First-principles data

*MoCl5 → *MoCl4 + *Cl on Mo(110) predosed with chlorine to 5.3 atoms nm⁻², 1.12 nm² cell / optB88-vdW//rev-vdW-DF2 (remark: the same calculation in rev-vdW-DF2 missed its lab check on clean surfaces' barriers; the layer rearranges into a higher form than its reference, and a lower one may exist; the barrier may be too low, as DFT didn't follow the whole path; the clean surface's value is doubtful) / difference in gas-referenced transition-state energy between the covered and clean surfaces (covered − clean) 2.06 eV
surface reaction Al(C2H5)3(a) → Al(C2H5)2(a) + C2H5(a) on Al-terminated θ-CuAl2(001) with a pre-existing C2H5 adlayer of density 4.1 nm⁻², 1.46 nm² cell / RPBE//rev-vdW-DF2 (remark: the layer rearranges into a higher form than its reference, and a lower one may exist; getting through the layer probably has a higher barrier; it binds differently on the clean surface) / difference in gas-referenced transition-state energy between the covered and clean surfaces (covered − clean) 1.80 eV
the reaction H2* → 2 H* on Ir(111) precovered with 5.8 CO per nm², 1.03 nm² cell / rev-vdW-DF2 (remark: this method missed its lab check on clean surfaces' barriers; the saddle is mainly another motion than the bond's breaking; the clean surface's value is doubtful) / difference in gas-referenced transition-state energy between the covered and clean surfaces (covered − clean) 0.04 eV
reaction N2H4* → NH2NH* + H* on Ru(0001) precovered with 0.6 cymene per nm², 1.59 nm² cell, cymene: p-cymene / rev-vdW-DF2 (remark: this method missed its lab check on clean surfaces' barriers; the clean surface's cell may differ in width) / difference in gas-referenced transition-state energy between the covered and clean surfaces (covered − clean) 0.25 eV
dissociation step RhCl(CO)2(ad) → RhCl(CO)(ad) + CO(ad) on Rh(111) precovered with 7.9 × 10¹⁴ CO/cm², 1.01 nm² cell / r2SCAN+rVV10//rev-vdW-DF2 (remark: the same calculation in rev-vdW-DF2 missed its lab check on clean surfaces' barriers; the slab's lower magnetic state isn't used) / difference in gas-referenced transition-state energy between the covered and clean surfaces (covered − clean) 1.29 eV
the reaction Ni(tmeda)Cl2* → Ni(CH3N(CH2)CH2CH2N(CH3)CH3)Cl2* + H* on Ni/Si-terminated NiSi(111) precovered with 2.6 Si per nm², 1.54 nm² cell, tmeda: tetramethylethylenediamine / optB88-vdW//rev-vdW-DF2 (remark: the same calculation in rev-vdW-DF2 missed its lab check on clean surfaces' barriers; it binds differently on the clean surface) / difference in gas-referenced transition-state energy between the covered and clean surfaces (covered − clean) 0.61 eV
SiHF* dissociation into SiH* and F* on Si-terminated C54 TiSi2(111) with 17.6 Si adatoms per nm², 1.36 nm² cell / rev-vdW-DF2 (remark: this method missed its lab check on clean surfaces' barriers; the layer has a lower arrangement that the search missed; the surface itself rearranges; the layer rearranges into a lower form than its reference; the search may have missed a lower arrangement of the layer) / difference in gas-referenced transition-state energy between the covered and clean surfaces (covered − clean) -0.02 eV
fragmentation of adsorbed MoF6 into adsorbed MoF5 and one fluorine adatom on the Si-terminated (112) face of tetragonal MoSi2 with silicon predeposited at an areal density of 16.9 atoms/nm², 1.24 nm² cell / r2SCAN+rVV10//rev-vdW-DF2 (remark: the same calculation in rev-vdW-DF2 missed its lab check on clean surfaces' barriers; the layer has a lower arrangement that the search missed; the surface itself rearranges; counts from the reactant's rearranged layer; only an estimate, as no saddle converged; the clean surface's value is doubtful; further bonds break past the saddle) / difference in gas-referenced transition-state energy between the covered and clean surfaces (covered − clean) -0.08 eV